r2SCAN on r2SCAN+rVV10 geometries predicts that an N atom (in N2; bonded to N, and to Rh of the surface) of reacted N2O (split into N2 (on Rh) and O (on Rh)) on bare (111)-oriented rhodium surface (areal coverage of 1.01 per square nanometer) (remark: other products may be lower) has a ground-state QTAIM charge of N of -0.54 e, a final-state Bader charge of N, including the core-hole charge of -0.77 e and an adsorbate Bader electron gain in the core-hole state (overstates charge transfer) of 0.91.

ωB97M-V//ωB97X-D3(BJ) predicts that the gas-phase dissociation CrO3 → CrO2 + O (remark: not checked against measurements; unsure, as CCSD(T) disagrees; the double hybrid and the other functionals disagree) has a bond cleavage energy at 0 K of 3.91 eV.

ωB97M-V//r2SCAN+rVV10 predicts that a neutral Al atom on Ga's site in clean GaN(000-1) with a 2×2 Ga-adatom reconstruction (1.05 nm² supercell) (remark: r2SCAN+rVV10 missed its lab check) has a segregation energy from the sixth atomic layer to an adatom's place (negative if favourable) of 0.16 eV.

HISS gives a tungsten dopant on a hafnium site in monoclinic hafnium zirconate (HfZrO4) (Pc, #7) (spin state with total moment 1 μB for defect charge -5 and 0 μB for defect charge -6) (remark: one charge is never the lowest (negative U); the same atoms are lower as another defect; a lower electronic state was found; an unsure charge correction; the host also self-traps holes; such values missed their lab check) a free-to-bound emission linewidth at 0 K (hole capture in charge state -6) of 0.43 eV.

r2SCAN+rVV10 gives an antiparallel bilayer of CdI2-type ZnCl2 on H-MoTe2 with its upper layer shifted 5/12 of the cell's long diagonal from AbA AcB stacking (sites lettered from the bottom, anions in capitals, strained to a common lattice, AbA BaC is at 1/3) (remark: not checked against measurements) a relative energy with respect to AbA BaC stacking of 7.03 meV per unit cell, a perpendicular distance between facing atomic planes of neighbouring layers of 3.491 Å and a dipole potential step (upper vacuum relative to lower vacuum) of 122.6 mV.

PBEsol on r2SCAN geometries predicts that one impact of a neutral 25 eV He atom on clean (100)-oriented tungsten surface (incident along the normal, on a line that passes 0.35 Å from W 1.5 Å below the top and 1.87 Å from W 3.1 Å below the top, slab at 0 K, at the moment of the greatest force on the projectile) (remark: not checked against measurements; one trajectory, not a mean) has a potential energy referenced to the undisturbed surface and a distant projectile of 21.10 eV.

r2SCAN+rVV10 gives perovskite-phase LaAlO3 (film orientation: (111), biaxial strain: 0%, SG: C2/c) (remark: not checked against measurements; its symmetry isn't settled) an O contribution to the valence band maximum of 0.96, a proportion of the conduction band edge derived from lanthanum states of 0.88 and a proportion of the conduction band edge derived from oxygen states of 0.12.

GGA-PBEsol gives the Mo adatom on bcc Mo(310) (in a larger cell of 156 sites, ideal cut) (remark: the same calculation in r2SCAN missed its lab check) a migration energy Em for motion along [001] of 1.71 eV and a hopping barrier across [001] of 2.29 eV.

RPBE//r2SCAN+rVV10 predicts that a neutral Te atom on Si's site in Si(001)-(2×1)-H surface (2.36 nm² supercell) (remark: r2SCAN+rVV10 missed its lab check) has a segregation energy from the ninth atomic layer to the top atomic layer, with that site's H gone to the gas as ½ H2 (negative if favourable) of -1.57 eV.

RPBE on rescaled r2SCAN geometries gives cleavage on the (310) plane of cubic copper (Cu) (Fm-3m, #225) (cut across the 0.56 Å interlayer gap) (remark: not checked against measurements) a relaxed W_sep (1×1 cell, total for the two surfaces) of 2.73 J/m^2, a rigid decohesion energy (sum over both surfaces, no relaxation) of 2.81 J/m^2 and an ideal cleavage strength (rigid separation, estimated at the opening where the r2SCAN stress peaks) of 18.0 GPa.

transition-state theory with Eckart tunneling on PW6B95-D3(BJ)//ωB97X-D3(BJ) predicts that the gas-phase abstraction WF6 + CH3 → WF5 + CH3F (remark: not checked against measurements; strong spin-orbit coupling is left out) has a log10 rate constant (cm3 molecule-1 s-1, 100 °C, high-P limit) of -18.1, a log10 rate constant (cm3 molecule-1 s-1, 200 °C, high-P limit) of -16.7, a log10 rate constant (cm3 molecule-1 s-1, 300 °C, high-P limit) of -15.7 and a log10 rate constant (cm3 molecule-1 s-1, 400 °C, high-P limit) of -15.0.

RPBE gives a 4-atom Ru cluster on θ-TaN(0001) terminated by one monolayer of NH in the next N positions (lowest-energy geometry found, no chemical reaction with the support) (remark: the same calculation in r2SCAN+rVV10 missed its lab check; rests on an intact structure that is metastable against reacting with the surface; an idealized termination) an energy gain per atom on clustering of isolated adatoms (positive if clustering is favorable) of 1.23 eV, a single-atom removal energy, referenced to an isolated adatom on the surface of 2.09 eV, an energy per atom above the bulk-metal reference of 2.94 eV, a cluster binding energy per atom with respect to atoms in vacuum (> 0 if bound) of 3.04 eV and an energy to split into supported clusters of 2 and 2 atoms of 2.59 eV.